Simulation summary

Within LDA, TiZr3SSe7 (P3m1) is found to have a ΔH_f of -1.34 eV/atom.
Within SevenNet-0 (machine-learned potential), Mg3GeS4 (I-42m) is found to have a ΔH_f of -1.04 eV/atom.
tetragonal thallium gallium sulfide (#140) was studied in PBEsol+D3 (remark: doubtful: it includes the strain energy of another functional's geometry), where its ΔH_f equals -0.63 eV/atom.
Within LDA, trigonal V2Nb2TiN5 (#156) (remark: doubtful: it includes the strain energy of another functional's geometry) is found to have a ΔH_f of -1.58 eV/atom.
rhombohedral CoLaH6 (#166) was studied in TPSS, where its ΔH_f equals -0.39 eV/atom.
tetragonal Zn2PtNiSr4N2 (#139) was studied in PET-OMat-S (machine-learned potential), where its ΔH_f equals -0.44 eV/atom.
Within SG4, hexagonal ScFrTe2 (#194) is found to have a ΔH_f of -1.16 eV/atom.
Within LDA, orthorhombic Si4CGe3 (#38) is found to have a ΔH_f of 0.25 eV/atom.
tetragonal HgNaSbTe4 (#82) was studied in GAM (remark: doubtful: it includes the strain energy of another functional's geometry), where its ΔH_f equals -0.11 eV/atom.
Within SCAN, cubic InCu2 (#227) (remark: doubtful: it includes the strain energy of another functional's geometry) is found to have a ΔH_f of -0.04 eV/atom. Experiment gives InCu2 (η, P63/mmc) a formation enthalpy of -24 kJ/mol.
monoclinic Hg2MgTeSSe (#4) was studied in WC (remark: doubtful: it includes the strain energy of another functional's geometry), where its ΔH_f equals -0.55 eV/atom.
Within GGA-PBEsol, hexagonal RuTa3N4 (#187) is found to have a ΔH_f of -0.77 eV/atom.
Within r²SCAN, orthorhombic AlIn4N4As (#44) is found to have a ΔH_f of -0.19 eV/atom.
AgCu2AsTe4 (I-42m) was studied in r²SCAN+D3(BJ), where its ΔH_f equals -0.01 eV/atom.
orthorhombic SnCGeSi5 (#25) was studied in mBEEF, where its ΔH_f equals 0.31 eV/atom.
Within HSE06, orthorhombic GaIr2YCa (#44) is found to have a ΔH_f of -0.79 eV/atom.
Within GGA-PBEsol, tetragonal CuRu4Nb3 (#139) is found to have a ΔH_f of -0.21 eV/atom.
Within r²SCAN+rVV10, orthorhombic Hg4PbTe5 (#44) (remark: doubtful: it includes the strain energy of another functional's geometry) is found to have a ΔH_f of -0.14 eV/atom.
Within MS0, rhombohedral Li2KAs (#160) is found to have a ΔH_f of -0.65 eV/atom.
Within r²SCAN, In2Ga3P3TeSe2 (Pmm2) is found to have a ΔH_f of -0.52 eV/atom.
SrPdAs (P63/mmc) was studied in r²SCAN, where its ΔH_f equals -1.09 eV/atom.
Within revTPSS, hexagonal AuCaP (#194) (remark: doubtful: it includes the strain energy of another functional's geometry) is found to have a ΔH_f of -0.86 eV/atom.
Within PET-MAD-S 1.6 (machine-learned potential), trigonal Nb2W4C3Si3 (#156) is found to have a ΔH_f of -0.19 eV/atom.
hexagonal Sc2NS (#194) was studied in LDA, where its ΔH_f equals -2.23 eV/atom.